Calculated properties

We ran r²SCAN+rVV10 on calcium and niobium co-doped tetragonal-phase HfO2 (P42/nmc), at 6.25% and 12.5% of cation sites, respectively (stress-free, one quasi-random Hf26Nb4Ca2O64 cell) (remark: the tetragonal cell is distorted, and is tetragonal only on average) and found that its density is 9.408 g/cm³.

We ran r²SCAN on SiC (P63mc) (6H polytype, in tension along [0001], other stresses relaxed) and found that its volume change (at 15% tensile strain) is 14.1 %, its volume change (at 15.7% tensile strain) is 14.8 %, its volume change (at 16.2% tensile strain) is 15.3 %, its volume change (at 16.9% tensile strain) is 16.0 % and its volume change (at 17.5% tensile strain) is 16.7 %.

When dissociation of adsorbed cyclo[C(O)CCH2CHCCCH2CH2] into cyclo[CCCH2CH2CCCH2CH]* and O* on Ir(100) is calculated with harmonic transition-state theory on rev-vdW-DF2 (remark: this method missed its lab check on barriers), the log10 of the forward rate constant in s⁻¹ (200 °C) is -0.7, the log10 of the forward rate constant in s⁻¹ (300 °C) is 1.8, the log10 of the forward rate constant in s⁻¹ (400 °C) is 3.5 and the log10 of the backward rate constant in s⁻¹ (300 °C, per site at unit coverages) is 2.0.

When AlAs (#216) (under a constant hydrostatic pressure of 8 GPa, in shear on (111) along [11-2], other stresses relaxed, stress and strain counted from the hydrostatic state) is calculated with r²SCAN, the distance between the Al-As neighbours that the load stretches most (at 38.5% shear strain) is 2.436 Å and the distance between the Al-As neighbours that the load stretches most (at 42% shear strain) is 2.442 Å.

When atomic H adsorbed on Ru(10-15) precovered with 8.9 H per nm² (1.69 nm² cell) is calculated with r²SCAN+rVV10//rev-vdW-DF2 (remark: the same calculation in rev-vdW-DF2 missed its lab check on clean surfaces), the formation energy (against H2(g)) is -0.56 eV.

When Al,F-codoped polar orthorhombic Hf0.5Zr0.5O2 (Pca2₁) with Al on 6.25% of cation sites and F on 3.12% of anion sites (stress-free, one quasi-random Hf15Zr15Al2O62F2 cell) is calculated with r²SCAN (remark: not checked against measurements), the lattice constant a is 5.281 Å, the lattice constant b is 5.027 Å and the lattice constant c is 5.071 Å.

When an ordered monolayer of the thiol C11H22S (R-SH → RS* + H*, R = undec-10-enyl, H* on a surface anion) on bare rutile TiO2(110) is calculated with optB88-vdW on rev-vdW-DF2 geometries (remark: not checked against measurements; sensitive to the slab's thickness; a small difference, which magnifies errors; at one density or more, not every molecule is bonded to the surface; at one density or more, protons moved, so the layer isn't quite the equation's product), the reaction energy per added molecule (on going from 3.49 to 5.23 per nm², negative if favourable) is -1.4 eV.

When the reaction GaCl3(g) → GaCl2* + Cl* (dissociative adsorption; GaCl2 goes to the Al rest atom and Cl to the Al adatom) at an adatom and the nearest rest atom (bare Al and bare Al) on clean AlN(0001)-(2×2) with Al adatoms (1.00 nm² cell) is calculated with RPBE//r²SCAN+rVV10 (remark: not checked against measurements; other bonds change too), the reaction energy (from the separated reactants to the product) is -3.59 eV.

We ran r²SCAN on an O atom (bonded to 3 Ga; 3.25 Å from the defect) at an O vacancy (charge +2; the missing O was bonded to 3 Ga; nearest metals Ga at 2.2 Å, Ga at 2.6 Å, Ga at 2.6 Å, Ga at 3.1 Å and Ga at 3.2 Å) in amorphous oxide of In and Ga in the atomic ratio 1:2 (remark: not checked against measurements; a learned potential made the glass; includes a lasting rearrangement of the glass; without the cell's charged background, about 0.2 eV higher per unit of positive charge; with the core hole its sign may differ) and found that its initial-state O 1s binding-energy shift (relative to its element's mean in the defect-free film) is 0.07 eV and its initial-state O 1s binding-energy shift (relative to the same atom without the defect) is 0.04 eV.

When intact adsorbed EtSH on am-HfO2 with a surface F concentration of 6.7 at./nm² (coverage 0.84 per nm²) is calculated with r²SCAN on r²SCAN+rVV10 geometries (remark: one small patch, and a learned potential made the glass; the surface is metastable, as it has a lower form), the shift of the vacuum level by the adsorbate (relative to the adsorbate-free surface) is -0.67 eV.

We ran ωB97X-D3(BJ) on the gas-phase formation of ZrH4 and AlH2Cl from ZrH3Cl and AlH3 via ligand exchange and found that its reaction entropy at 298 K and 1 bar is -1.6 J/(mol K) and its zero-point contribution to the reaction enthalpy is -0.6 kJ/mol.

We ran RPBE//rev-vdW-DF2 on the reaction Ti(C6H6)2* → Ti(C6H6)* + C6H6* on Si-terminated C54-TiSi2(111) precovered with 5.5 I per nm² (1.82 nm² cell) (remark: DFT didn't follow the whole path; the reactant is unbound in this method, so this means little) and found that its activation barrier from the adsorbed reactant is 0.17 eV.

When Re interface diffusion at the Mo(110) ∥ TiN(111) CSL interface (Ti termination) (matched at 14:13 surface cells, rotated by 0.8°, TiN strained by 0.2% and -2.7%) is calculated with GGA-PBEsol (remark: the same calculation in r2SCAN missed its lab check; an idealized interface), the migration barrier of the pair of substitutional Re and a vacancy on Mo sites (along [-111]) is 1.39 eV and the migration barrier of the pair of substitutional Re and a vacancy on Mo sites (along [1-12]) is 1.39 eV.

When the reaction O-Ta(NMe2)4* + OH → O-Ta(NMe2)3(NMeCH2)* + H2O (hydrogen abstraction by a radical; following O-H* + Ta(NMe2)5 → O-Ta(NMe2)4* + HNMe2; the grafted Ta is bonded to one O of the surface) on (101)-oriented alpha-cristobalite SiO2 with a silanol number of 4.9 OH/nm2 (all single silanols) (1.63 nm² cell) is calculated with r²SCAN+rVV10, the highest occupied level of the slab (before the step, relative to vacuum) is -5.06 eV, the lowest unoccupied level of the slab (before the step, relative to vacuum) is -1.26 eV, the highest occupied level of the slab (after the step, with any gaseous product gone, relative to vacuum) is -3.30 eV and the lowest unoccupied level of the slab (after the step, with any gaseous product gone, relative to vacuum) is -1.87 eV.

When an O atom (bonded to 4 Zn; 2.93 Å from the defect) at an O vacancy (charge 0; the missing O was bonded to 4 Zn; nearest metals Zn at 1.6 Å, Zn at 1.7 Å, Zn at 1.8 Å, Zn at 2.5 Å and In at 3.0 Å) in amorphous In-Zn oxide (In:Zn = 1:5) is calculated with r²SCAN (remark: such values missed their lab check; a learned potential made the glass; it may ionize in a larger cell), the quadrupole coupling C_Q of ¹⁷O is 1.21 MHz and the field-gradient asymmetry η is 0.47.

We ran ωB97X-D3(BJ) on the abstraction Ti(CH3)Cl3(g) + O(g) → Ti(CH2)Cl3(g) + OH(g) and found that its C-H distance (reacting bond in the first reactant) is 1.10 Å, its C-H Mayer bond order (reacting bond in the first reactant) is 0.91, its Hirshfeld charge on the Ti in the first reactant is 0.45 e and its Hirshfeld charge on the C in the first reactant is -0.24 e.

When C on O's site next to Si on Al's site in α-Al2O3 (R-3c) (charge 0, C1 symmetry) is calculated with HSE06 at r²SCAN's lattice, the bond length C-Si (at the defect) is 1.795 Å.

We ran r²SCAN on P on Se's site next to a vacancy of W in 2H-WSe2 (P63/mmc) (2H polytype, at the measured lattice, charge -2, C1 but nearly Cs symmetry, local vibrational mode: the 2nd highest of 2) (remark: the ground state's spin is unsure; may depend on the cell's size and k-points; may lie within the host's longitudinal optical band) and found that its harmonic wavenumber is 328 cm-1.

When the neutral complex [Zr(C7H5O3)(OH)3(H2O)2] in water (distorted octahedral, singlet, ligand bound by 1 carboxyl O, protonated at phenolic O; ligand, in any protonation state: salicylate) is calculated with ωB97M-V/SMD//B3LYP-D4 with no outer waters, the intrinsic atomic orbital charge on Zr is 1.72 e, the intrinsic atomic orbital charge on the salicylate ligand is -0.62 e, the mean intrinsic atomic orbital charge per hydroxide ligand is -0.45 e, the mean intrinsic atomic orbital charge per water ligand is 0.13 e and the intrinsic atomic orbital charge on the most positive H is 0.433 e.

We ran PBEsol on HSE06 geometries on the complex formed by Hf-site La and an O monovacancy in ordered Hf0.5Zr0.5O2 (#7) (polar orthorhombic phase, Hf and Zr in alternate (001) planes, charge 0, spin 1/2, on the O site with 2 Hf and 1 Zr at a mean 2.11 Å, about C1 symmetry, nucleus: La with 7 O at 2.30 to 2.82 Å, part of the defect, 3.7 Å from the atom with the most spin) and found that its net spin on the atom (in its Voronoi cell) is 0.187 electrons.

When the reaction In-O + NH3 → In-NH2 + H-O of one molecule with one In-O bond in amorphous InGaZnO4 (at one 2.14 Å bond picked as typical, with the attacked In bonded to 6 O, and the leaving O to 1 Ga and 2 In at angles of 120° and 131° to the bond) is calculated with PBE0-D3(BJ) on r²SCAN+rVV10 geometries (remark: barely checked against measurements; a learned potential made the glass; other bonds change too; probably about 0.2 eV too low, to judge by coupled cluster on molecules; the search is unsure in glasses with a metal), the transition-state energy (relative to the free gas and the empty glass) is 2.05 eV and the activation barrier (from the molecule's lowest state beside the bond) is 0.37 eV.

When Ga-site Nb in wurtzite GaN (#186) (in its lowest form at each charge) is calculated with HSEsol (remark: not checked against measurements), the lowest principal value of the elastic dipole (positive if it expands the crystal) (charge +2, Fermi level at the valence band top) is 2.1 eV, the middle principal value of the elastic dipole (positive if it expands the crystal) (charge +2, Fermi level at the valence band top) is 11.3 eV and the highest principal value of the elastic dipole (positive if it expands the crystal) (charge +2, Fermi level at the valence band top) is 11.3 eV.

When La-doped polar orthorhombic Hf0.75Zr0.25O2 (Pca2₁) with La on 12.5% of cation sites and charge-compensating vacancies on 3.12% of O sites (stress-free, one quasi-random Hf21Zr7La4O62 cell, uniform polarization reversal with oxygen crossing the cation planes, through Pbcm) is calculated with GGA-PBEsol (remark: not checked against measurements; includes an atom's hop to another site), the switching barrier is 159.8 meV per formula unit, the energy of the reversed state relative to the start, with the dopants left in place is 28.9 meV per formula unit and the spontaneous polarization (half the charge switched along c) is 69.6 μC/cm².

When the reaction CuH* → Cu* + H* on Al/Cu-terminated η2-CuAl(001) (axes b < c < a) is calculated with r²SCAN+rVV10//rev-vdW-DF2 (remark: this method puts whole depositions too far uphill), the reaction energy (each species adsorbed separately) is 0.74 eV.